* fcc Au(111) with a C15 HfMo2(111) overlayer: r²SCAN+rVV10 work of separation 4.14 J/m², shortest distance across 2.66 Å, contact potential -0.38 eV
* interface between Bi(0001) and Ti-terminated 211 MAX-type Ti2AlC(0001): r²SCAN+rVV10 work of separation 2.59 J/m², work of adhesion (at most twice the metal's surface energy) 0.62 J/m², contact angle 0 degrees, spacing 2.33 Å
* trigonal Mg3Nb6O11(10-10) with a tetragonal Ta2Ni(101) overlayer: r²SCAN+rVV10 (remark: this method failed a lab check: work of separation) work of separation 3.19 J/m²
* perovskite CaSnO3(010) with a tetragonal LaOF(001) overlayer: r²SCAN+rVV10 work of separation 2.18 J/m², shortest distance across 2.04 Å, interface dipole 0.12 eV
* SiC(110) [F-43m] with a tetragonal Si3Ge(112) [diamond structure (110)] overlayer: r²SCAN+rVV10 work of separation 3.29 J/m², shortest distance across 1.88 Å, interface dipole 0.18 eV
* interface between Rh(001) and zircon-type HfSiO4(100): r²SCAN+rVV10 (remark: this method failed a lab check: a work of adhesion's change between two substrates) work of separation 1.24 J/m², work of adhesion (at most twice the metal's surface energy) 1.24 J/m², contact angle 127 degrees
* Immm Nb3B4(001) on P42/mnm TiO2(100): r²SCAN+rVV10 (remark: this method failed a lab check: work of separation) work of separation 2.35 J/m²
* P-3m1 HfSe2(0001) on P312 SrGeTeO6(0001): r²SCAN+rVV10 work of separation 0.31 J/m², shortest distance across 3.15 Å, interface dipole 0.64 eV
* cubic BeSe(110) with a pyrochlore La2Zr2O7(110) overlayer: r²SCAN+rVV10 work of separation 1.06 J/m², shortest distance across 1.54 Å, interface dipole -1.75 eV
* Ag(111) on ZrO2(001) (baddeleyite structure): r²SCAN+rVV10 (remark: this method failed a lab check: a work of adhesion's change between two substrates) work of separation 0.75 J/m², work of adhesion (at most twice the metal's surface energy) 0.75 J/m², contact angle 113 degrees [expt.: Ag on ZrO2: work of adhesion 0.43 J/m² (liquid metal)]
* trigonal BaMg2Sb2(0001) with a cubic CdTe(111)B overlayer: r²SCAN+rVV10 work of separation 0.92 J/m², shortest distance across 2.77 Å, interface dipole 0.71 eV
* P2/c ScTaO4(110) on F-43m CdSe(110): r²SCAN+rVV10 work of separation 0.43 J/m², shortest distance across 2.26 Å, interface dipole -0.34 eV